{"formula": "a-Ta2O5", "case": "Ge_Ta center, site-averaged", "xc": "HSE", "remark": "this method failed its lab check; a learned potential made the glass", "(0/-) level relative to the valence band maximum [eV]": 1.16, "(0/-) level's depth below the conduction band minimum [eV]": 3.72, "(-/2-) level relative to the valence band maximum [eV]": 4.69, "(-/2-) level's depth below the conduction band minimum [eV]": 0.19, "(2-/3-) level relative to the valence band maximum [eV]": 3.29, "(2-/3-) level's depth below the conduction band minimum [eV]": 1.59}
{"formula": "a-Si2N2O", "case": "Ca_i center, site-averaged", "xc": "r²SCAN", "remark": "the same calculation in HSE06 failed its lab check in oxides; a learned potential made the glass", "(2+/+) level relative to the valence band maximum [eV]": 1.94, "(+/0) level relative to the valence band maximum [eV]": 2.21, "(2+/0) level relative to the valence band maximum [eV]": 2.07}
{"formula": "a-SiN1.333", "case": "Bi_Si center, site-averaged", "xc": "r²SCAN", "remark": "the same calculation in HSE06 failed its lab check in oxides; a learned potential made the glass", "(+/0) level relative to the valence band maximum [eV]": 0.13, "(0/-) level relative to the valence band maximum [eV]": 0.69, "(-/2-) level relative to the valence band maximum [eV]": 2.77, "(+/-) level relative to the valence band maximum [eV]": 0.41}
{"formula": "a-TiO2", "case": "W_Ti center, site-averaged", "xc": "r²SCAN", "remark": "the same calculation in HSE06 failed its lab check; a learned potential made the glass", "(2+/+) level relative to the valence band maximum [eV]": 2.70, "(+/0) level relative to the valence band maximum [eV]": 2.93, "(0/-) level relative to the valence band maximum [eV]": 2.87, "(2+/0) level relative to the valence band maximum [eV]": 2.82, "(+/-) level relative to the valence band maximum [eV]": 2.90}